At the r2SCAN level, GaAu5Pd2 (Pbam, orthorhombic) shows a formation energy of -0.21 eV/atom.

According to r2SCAN, InRu4Y5 (P4/mmm, tetragonal) has a formation energy of -0.39 eV/atom.

At the r2SCAN level, Al3Ag2 (P1, triclinic) shows a formation energy of 0.01 eV/atom.

At the r2SCAN level, AgY6S4 (Cmcm, orthorhombic) shows a formation energy of -1.74 eV/atom.

According to r2SCAN+rVV10, pentahydrite (MgSO4·5H2O) has a formation energy of -1.39 eV/atom.

At the r2SCAN level, Al4ZnTa (Pmmm, orthorhombic) shows a formation energy of -0.13 eV/atom.

According to r2SCAN, SnSc3Ag3Se8 (R-3m, rhombohedral) has a formation energy of -1.08 eV/atom.

According to r2SCAN, AlAu6Cu2 (C2/m, monoclinic) has a formation energy of -0.13 eV/atom.

According to r2SCAN+rVV10, Ni2SeS3 (P-3m1) has a formation energy of -0.35 eV/atom.

According to r2SCAN, Nb4Pb3O13 (R3m, rhombohedral) has a formation energy of -2.48 eV/atom.

According to r2SCAN, RhPdPtSb (P4/nmm) has a formation energy of -0.26 eV/atom.

At the r2SCAN level, Ti6ZnC (R-3) shows a formation energy of -0.26 eV/atom.

According to r2SCAN, Nb4YN6 (Cmcm, orthorhombic) has a formation energy of -1.38 eV/atom.

At the r2SCAN level, Rh2PtSn4 (R-3m) shows a formation energy of -0.46 eV/atom.

At the r2SCAN level, calcium cyanamide (CaCN2) (Pnma, orthorhombic) shows a formation energy of -1.02 eV/atom. In experiments on CaCN2 (R-3m), the formation enthalpy is -85 kcal/mol (298 K).

According to r2SCAN, Ru6Sc5Si (Immm, orthorhombic) has a formation energy of -0.60 eV/atom.

According to r2SCAN+U+rVV10, MnBa2KCl8 (P-1, triclinic) has a formation energy of -2.23 eV/atom.

At the r2SCAN level, GaRhNiV (I-4m2, tetragonal) shows a formation energy of -0.47 eV/atom.

According to r2SCAN, CuLi2NaH4 (I-42m, tetragonal) has a formation energy of -0.29 eV/atom.

According to r2SCAN, Ir2Rh3Ca2B4 (Fmmm, orthorhombic) has a formation energy of -0.68 eV/atom.

At the r2SCAN level, PtAgSr2O6 (P2_1/c, monoclinic) shows a formation energy of -1.49 eV/atom.

According to r2SCAN, Pt2FeAl (Pmmn) has a formation energy of -0.69 eV/atom.

According to r2SCAN, ZnAuCaGe2 (I-4m2, tetragonal) has a formation energy of -0.45 eV/atom.

At the r2SCAN+rVV10 level, La4SiSbTe2 (P2/m) shows a formation energy of -1.56 eV/atom.

At the r2SCAN level, RuMn2Ge (F-43m, cubic) shows a formation energy of -0.22 eV/atom.

According to r2SCAN, SnPd5Zr (P4/mmm, tetragonal) has a formation energy of -0.68 eV/atom.

According to r2SCAN, IrRhSrP2 (I-4m2, tetragonal) has a formation energy of -1.00 eV/atom.

At the r2SCAN level, Zn3FeZr2 (R-3m, rhombohedral) shows a formation energy of -0.26 eV/atom.

At the r2SCAN+rVV10 level, PdTeI2 (P-1) shows a formation energy of -0.27 eV/atom.

At the r2SCAN level, CaPdCuAl (R3m) shows a formation energy of -0.54 eV/atom.

At the r2SCAN+U level, CoO2 (Pnma) shows a formation energy of -0.84 eV/atom.

According to r2SCAN, PdRhNi2Ge2 (P4mm, tetragonal) has a formation energy of -0.44 eV/atom.